First-principles data

compound & space group & theory & mean bond length between the As site and its 5 nearest neighbours [Å] \\
\hline
InAsS$_{3}$ & C2/m & r2SCAN+D3(BJ) & 2.549 \\